Computed values

fluorinated monoclinic HfO$_{2}$($\bar{1}$11) surface (18.3 F/nm²), surface Hf atom (bonded to 7 O and F; 5.5 Å below the adsorbate-free surface's top heavy atom) beside intact adsorbed HfI4, adsorbed at an areal density of 0.76/nm²
functional: r²SCAN ΔSCF on r²SCAN+rVV10 geometries
remark: its lab check passed, but had no case like this; the surface is metastable, as it has a lower form; its calibration, in a metal, may not carry over; at best metastable, as a reacted form is lower; a bond of the surface opens; less sure for a transition metal in a compound
binding energy E$_{b}$ of the hafnium 4f7/2 level with respect to the vacuum level of the surface without adsorbates (calibrated to one measured line): 23.74 eV